Simulation summary

[TASK] an O vacancy near the interface of amorphous SiO2 on amorphous InGaZnO4 (model 2), 0.5 Å into the amorphous InGaZnO4 from interface 1 (remark: one site in one model; the glass itself may hold the carrier; includes a wider rearrangement of the stack; a lower structure may be missing; the same calculation in HSE06 missed its lab check): ε(+2/0) − E_VBM, a-InGaZnO4 = 1.97 eV
[DFT-HSE06] oxygen vacancy near the a-Al2O3/a-InGaZnO4 interface, 0.7 Å into the amorphous InGaZnO4 from interface 2 (remark: one site in one model; one charge is only metastable; the glass itself may hold the carrier; a lower structure may be missing; this method missed its lab check): ε(+2/0) − E_VBM, a-InGaZnO4 = 3.01 eV